Ti substituting for one Co atom at a depth of 1.9 Å in Co/Si-terminated CoSi2(110), Ti relaxes off the site by rev-vdW-DF2 (remark: metastable, as the impurity lies lower away from the site) -> Ti height above the topmost atoms of the clean surface -0.88 Å, Ti offset from the lattice site 1.05 Å, nearest Ti–Si separation 2.60 Å, Ti Bader charge 1.14 e, maximum host-atom displacement Δr_max 1.11 Å